| compound | space group | method | bulk modulus B_0 [GPa] |
|---|---|---|---|
| monoclinic VSBr | No. 11 | r²SCAN+rVV10 | 31 |